DFT results

When cubic ZrB12(100) on bixbyite-type Pr2O3(100) is calculated with r²SCAN+rVV10 (remark: this method failed a lab check: work of separation), the work of separation is 1.45 J/m².
When Pd/CdTe(001) is calculated with r²SCAN with HSE06 band edges (remark: this method failed a lab check: a barrier's change between two contacts on one III–V crystal; this method failed a lab check: a barrier's change between two nitrides or other such compounds on Si or Ge), the electron barrier is 0.43 eV and the hole barrier is 0.82 eV. In the lab, Pd on CdTe shows a Schottky barrier for electrons of 0.86 eV (300 K, n-type; average where reported values spread).
When tetragonal TaP(101) on hexagonal InGaO3(10-10) is calculated with r²SCAN+rVV10 (remark: this method failed a lab check: work of separation), the work of separation is 2.17 J/m².
When largely disordered HfPt in contact with amorphous HfO2 is calculated with r²SCAN with HSE06 band edges (remark: a learned potential made the glass; doubtful), the hole barrier is 4.363 eV.
When ScSi on GaSb(001) is calculated with r²SCAN, the interface energy is -0.19 J/m².
We ran r²SCAN+rVV10 on hexagonal YSi2(10-10) on monoclinic HfO2(111) (remark: this method failed a lab check: work of separation) and found that its work of separation is 0.87 J/m².
We ran r²SCAN+rVV10 with HSE06 band edges on rhombohedral InSe(0001) with a FeB-type TiB(001) overlayer (remark: this method failed a lab check: a barrier's change between two metals on one substrate) and found that its electron barrier is 0.58 eV and its hole barrier is 0.54 eV.
We ran r²SCAN+rVV10 on tetragonal Ti5Si4(100) on CaFe2O4-type SrY2O4(100) and found that its shortest distance across is 1.81 Å and its interface dipole is 3.20 eV.